Calculated properties

Calculations on PbZrO4 in I41md (at 600 K) with DFT-r2SCAN yield a median mean free path Λ of thermal energy carriers of 15 nm, a median speed of heat-carrying phonons of 2.7 km s⁻¹ and a median τph (heat carriers) of 4.8 ps.
With r²SCAN+U, we obtain for rhombohedral La2NiMnO6 in R-3 (at 600 K) a median mean free path Λ of thermal energy carriers of 1.0 nm, a median speed of heat-carrying phonons of 2.2 km s⁻¹ and a median τph (heat carriers) of 0.53 ps.
Calculations on Li2Si2O5 in Pbcn (at 300 K) with DFT-r2SCAN yield a median mean free path Λ of thermal energy carriers of 62 nm, a median speed of heat-carrying phonons of 4.1 km s⁻¹ and a median τph (heat carriers) of 15 ps.
With r²SCAN+rVV10, we obtain for In2TeSe2 in I41md (at 600 K) a median mean free path Λ of thermal energy carriers of 19 nm, a median speed of heat-carrying phonons of 1.3 km s⁻¹ and a median τph (heat carriers) of 14 ps.
Calculations on the nickel palladium vanadium oxide NiPdV₂O₈ in #164 (at 300 K) with r²SCAN+U yield a median mean free path Λ of thermal energy carriers of 38 nm, a median speed of heat-carrying phonons of 3.0 km s⁻¹ and a median τph (heat carriers) of 10 ps.
Calculations on CaSeO₃ (calcium selenite) in #14 (at 300 K) with DFT-r2SCAN yield a median mean free path Λ of thermal energy carriers of 17 nm, a median speed of heat-carrying phonons of 2.8 km s⁻¹ and a median τph (heat carriers) of 5.5 ps.
With DFT-r2SCAN, we obtain for α-pentatantalum trisilicide in #140 (at 300 K) a median mean free path Λ of thermal energy carriers of 160 nm, a median speed of heat-carrying phonons of 2.5 km s⁻¹ and a median τph (heat carriers) of 81 ps.
With r²SCAN+rVV10, we obtain for GaSiTe in R-3m (at 300 K) a median mean free path Λ of thermal energy carriers of 150 nm, a median speed of heat-carrying phonons of 2.1 km s⁻¹ and a median τph (heat carriers) of 80 ps.
With r²SCAN+rVV10, we obtain for La5GaSe8 in I-4 (at 300 K) a median mean free path Λ of thermal energy carriers of 4.0 nm, a median speed of heat-carrying phonons of 1.7 km s⁻¹ and a median τph (heat carriers) of 3.2 ps.
With DFT-r2SCAN, we obtain for Sr₂P₂S₆ in #14 (at 600 K) a median mean free path Λ of thermal energy carriers of 17 nm, a median speed of heat-carrying phonons of 2.4 km s⁻¹ and a median τph (heat carriers) of 5.6 ps.
Calculations on the gallium rhodium oxide GaRhO₃ in #148 (at 300 K) with DFT-r2SCAN yield a median mean free path Λ of thermal energy carriers of 88 nm, a median speed of heat-carrying phonons of 4.0 km s⁻¹ and a median τph (heat carriers) of 21 ps.
Calculations on SrP2 in P21/c (at 300 K) with DFT-r2SCAN yield a median mean free path Λ of thermal energy carriers of 26 nm, a median speed of heat-carrying phonons of 2.5 km s⁻¹ and a median τph (heat carriers) of 10 ps.
Calculations on 6H-perovskite Ru₂ZnBa₃O₉ (at 600 K) with DFT-r2SCAN yield a median mean free path Λ of thermal energy carriers of 7.9 nm, a median speed of heat-carrying phonons of 2.6 km s⁻¹ and a median τph (heat carriers) of 3.0 ps.
With DFT-r2SCAN, we obtain for PbO2 in C2/m (at 300 K) a median mean free path Λ of thermal energy carriers of 43 nm, a median speed of heat-carrying phonons of 2.1 km s⁻¹ and a median τph (heat carriers) of 18 ps.
Calculations on the titanium vanadium fluoride TiVF₆ in #148 (at 600 K) with r²SCAN+U yield a median mean free path Λ of thermal energy carriers of 2.9 nm, a median speed of heat-carrying phonons of 3.0 km s⁻¹ and a median τph (heat carriers) of 1.2 ps.
Calculations on ScAs3O9 in Cc (at 300 K) with DFT-r2SCAN yield a median mean free path Λ of thermal energy carriers of 33 nm, a median speed of heat-carrying phonons of 2.3 km s⁻¹ and a median τph (heat carriers) of 12 ps.